Simulation summary

- HfIrRh2 (space group P4/mmm), neutral Hf vacancy, 32-atom cell: r2SCAN meta-GGA density of states within about 0.4 eV of the Fermi level 0.877 states/eV per atom
- ScCd3InO6 (space group R3m), zinc on the cadmium site (site 2 of 3), substituted fraction x = 1/12: HSE06 hybrid DFT substitution energy -0.98 eV